* HfSi$_{2}$ (hafnium silicide) (I4/mmm, tetragonal): SCAN density of electronic states g(E) within roughly 0.2 eV on either side of the Fermi level 0.585 states/eV per atom, ⟨v$_{F}$⟩ 6.156 10⁵ m/s, energy per atom referenced to the Cmcm structure 263.3 meV atom⁻¹
* CuSbSe2 (R3m): AM05 density of electronic states g(E) within roughly 0.2 eV on either side of the Fermi level 0.482 states/eV per atom, ⟨v$_{F}$⟩ 4.108 10⁵ m/s
* intermetallic Li$_{2}$AuSn (F-43m, cubic), at 5 GPa: LDA density of electronic states g(E) within roughly 0.2 eV on either side of the Fermi level 0.239 states/eV per atom, ⟨v$_{F}$⟩ 10.84 10⁵ m/s
* CaTiCd4Sb4 (P2/m): LDA density of electronic states g(E) within roughly 0.2 eV on either side of the Fermi level 0.495 states/eV per atom, spin polarisation near the Fermi level 65.42 %, highest spin magnetic moment among all atomic sites 1.043 Bohr magnetons
* MgSi$_{2}$ (magnesium silicide) (R-3m, rhombohedral), +0.8% uniaxial strain along [0001]: PBE density of electronic states g(E) within roughly 0.2 eV on either side of the Fermi level 0.267 states/eV per atom, ⟨v$_{F}$⟩ 7.960 10⁵ m/s
* epsilon-Ag3Sn (Pmmn), +0.75% biaxial strain in the (001) plane: PBE density of electronic states g(E) within roughly 0.2 eV on either side of the Fermi level 0.280 states/eV per atom, direction-averaged in-plane stress σ$_{ip}$ (positive for tension) 0.630 GPa
* intermetallic Ru$_{7}$Ni$_{3}$ (Amm2, orthorhombic), -1.6% biaxial strain in the (100) plane: PBE density of electronic states g(E) within roughly 0.2 eV on either side of the Fermi level 1.117 states/eV per atom, energy relative to the unstrained structure 12.64 meV atom⁻¹, direction-averaged in-plane stress σ$_{ip}$ (positive for tension) -9.863 GPa
* LiMoN2 (R-3m), on the lattice of LiMoO2: LAK density of electronic states g(E) within roughly 0.2 eV on either side of the Fermi level 0.363 states/eV per atom, ⟨v$_{F}$⟩ 4.561 10⁵ m/s